{"formula": "Ba2TiSnO6", "sg": "P4/mmm, no. 123", "case": "+3% equibiaxial strain in (001)", "xc": "DFT (PBE)", "lattice constant a [Å]": 4.243, "lattice constant c [Å]": 8.047, "density [g/cm³]": 6.159, "mean distance to the nearest neighbour [Å]": 2.214, "shortest distance from Ba to its first shell of neighbours [Å]": 2.880, "longest distance from Ba to its first shell of neighbours [Å]": 3.000}
{"formula": "Sr2ZrTiO6", "sg": "I4/m, no. 87", "xc": "SevenNet-0 (machine-learned potential)", "energy relative to the Pmm2 structure [meV/atom]": -23.59}
{"formula": "HfSSe", "sg": "P3m1", "case": "+0.75% uniaxial strain along [1-100]", "xc": "PBE+D3(BJ)", "lattice constant a [Å]": 3.675, "lattice constant c [Å]": 5.918, "density [g/cm³]": 6.976, "mean distance to the nearest neighbour [Å]": 2.579, "shortest distance from S to its first shell of neighbours [Å]": 2.535, "longest distance from S to its first shell of neighbours [Å]": 2.540}
{"formula": "InI", "sg": "Cmcm", "xc": "DFT (PBE)", "bulk modulus [GPa]": 11}
{"formula": "Hf5SiN8", "sg": "F-43m", "xc": "SevenNet-0+D3(BJ) (machine-learned potential)", "remark": "without LO-TO splitting", "highest zone-center phonon frequency [cm⁻¹]": 826}
{"formula": "Sc5InN6", "sg": "P2/m, no. 10", "case": "+2% strain along [010], no Poisson relaxation", "xc": "DFT (PBE)", "mean distance to the nearest neighbour [Å]": 2.257, "shortest distance from N to its first shell of neighbours [Å]": 2.218, "longest distance from N to its first shell of neighbours [Å]": 2.347}
{"formula": "InTaS2Se2", "case": "isolated sheet", "xc": "HSE03", "remark": "doubtful", "ionization potential [eV]": 6.02}
{"formula": "W2MoReS8", "sg": "P3m1, no. 156", "xc": "GFN1-xTB (tight binding)", "remark": "doubtful: it relaxed to a cell whose proportions differ from the given one's by over 8%", "density of states within about 0.4 eV of the Fermi level [states/eV per atom]": 0.209}
{"formula": "Mg2PI", "sg": "R3m", "case": "on the lattice of Mg2PBr", "xc": "SevenNet-l3i5+D3(BJ) (machine-learned potential)", "bulk modulus [GPa]": 48}
{"formula": "A15 vanadium-gallium", "case": "+2% equibiaxial strain in (001)", "xc": "DFT (PBE)", "net magnetic moment [μB per atom]": 0.00}
{"formula": "Ga2NAs", "sg": "Cm", "case": "-1% biaxial strain in the (001) plane", "xc": "r2SCAN meta-GGA", "lattice constant a [Å]": 13.25, "lattice constant b [Å]": 3.554, "lattice constant c [Å]": 8.644, "density [g/cm³]": 5.799, "mean distance to the nearest neighbour [Å]": 2.115, "shortest distance from Ga to its first shell of neighbours [Å]": 1.939}
{"formula": "TiGeSi4N8", "sg": "Pm, no. 6", "xc": "GFN1-xTB (tight binding)", "volume [Å³ per atom]": 11.5}
{"formula": "AgAlOSe", "sg": "Pmm2, no. 25", "case": "pressure: 1.5 GPa", "xc": "revPBE+D3(BJ)", "volume [Å³ per atom]": 20.3}
{"formula": "CaPbZrTiO6", "sg": "Pmm2", "xc": "DFT (PBE)", "theoretical smallest direct gap [eV]": 3.012}
{"formula": "MoReS2Te2", "sg": "P3m1", "case": "-3% biaxial strain in the (0001) plane", "xc": "PBE+D3(BJ)", "remark": "doubtful", "energy relative to the unstrained cell [meV/atom]": 20.92}
{"formula": "Pd2Si", "sg": "P63/mmc", "xc": "DFT (PBE)", "lattice constant a [Å]": 4.191, "lattice constant c [Å]": 5.691, "density [g/cm³]": 9.242, "mean distance to the nearest neighbour [Å]": 2.549, "experimental value": "Pd2Si (Fe2P type, P-62m): density = 9.589 g/cm³ (X-ray density)"}
{"formula": "Zn2AsF", "sg": "R3m, no. 160", "case": "pressure: 5 GPa", "xc": "r2SCAN meta-GGA", "volume [Å³ per atom]": 15.3}
{"formula": "Co4GeSn", "sg": "P-6m2, no. 187", "xc": "r2SCAN meta-GGA", "remark": "doubtful: it includes the strain energy of another functional's geometry", "formation energy [eV per atom]": 0.24}
{"formula": "hafnium carbide (HfC)", "sg": "P63mc, no. 186", "xc": "PET-OMAD-S (machine-learned potential)", "volume [Å³ per atom]": 14.5}
{"formula": "BaCaTi2O6", "sg": "Pmm2, no. 25", "case": "under uniaxial strain of +1.5% in the [010] direction", "xc": "MACE-MPA-0 (machine-learned potential)", "volume [Å³ per atom]": 12.9}
{"formula": "SnMgO2", "sg": "P4mm", "xc": "PBEsol+D3", "remark": "doubtful", "hole mass (harmonic mean over directions) [m_e]": 1.699}
{"formula": "W2Se3Te", "case": "isolated sheet, uniaxial strain ε_yy = +1.5%, y in-plane and ⊥ shortest lattice vector", "xc": "DFT (PBE)", "remark": "doubtful: the k-points may have missed a band edge, or a crossing of bands", "mean electron effective mass [electron masses]": 0.36}
{"formula": "Ir2Au2Ga3Al3", "sg": "Pm, no. 6", "xc": "rSCAN", "theoretical band gap [eV]": 0.00}
{"formula": "In2AsP", "sg": "P-4m2, no. 115", "xc": "WC", "volume [Å³ per atom]": 27.3}
{"formula": "InGaAlAs3", "sg": "P3m1, no. 156", "xc": "DFT (PBEsol)", "theoretical smallest direct gap [eV]": 0.162}
{"formula": "CdMn3Te4", "sg": "P-3m1, no. 164", "case": "under uniaxial strain of +1% in the [11-20] direction", "xc": "DFT (PBE)", "remark": "not the ground state", "density of states within about 0.2 eV of the Fermi level [states/eV per atom]": 0.568, "spin polarisation near the Fermi level [%]": 17.95, "largest spin moment on one atom [μB]": 3.988, "energy relative to the unstrained cell [meV/atom]": 0.271, "uniaxial stress, positive in tension [GPa]": 0.416}
{"formula": "TiSi3O8", "sg": "Immm", "xc": "DFT (PBE)", "formation energy [eV per atom]": -2.65}
{"formula": "MoO2Br2", "case": "sheet, +0.5% biaxial strain in its plane", "xc": "rSCAN", "electron affinity [eV]": 5.72}
{"formula": "SrHfMn2Ga10", "sg": "Pmmm, no. 47", "xc": "DFT (PBE)", "density of states within about 0.4 eV of the Fermi level [states/eV per atom]": 0.668}
{"formula": "CuAlCr4S8", "sg": "F-43m, no. 216", "xc": "vdW-DF-cx", "net magnetic moment [μB per atom]": 0.85}
{"formula": "TiWN2", "sg": "R-3m, no. 166", "case": "pressure: 3 GPa", "xc": "DFT (PBEsol)", "density of states within about 0.2 eV of the Fermi level [states/eV per atom]": 0.512}
{"formula": "NbRu", "sg": "P4/mmm", "case": "at 15 GPa", "xc": "DFT (PBEsol)", "mean Fermi velocity [10⁵ m/s]": 4.925}